compound & system & functional & remark & atomic spin population (Voronoi partitioning) [electrons] \\
\hline
silicon & substitutional Ag dopant (AgSi), charge -1, spin 1, about C3v symmetry, nucleus: Si with 4 Si at 2.36 Å, 5.94 Å from the atom with the most spin, mean of 6 alike & PBEsol on HSE06 geometries & the ground state is unsure & 0.034 \\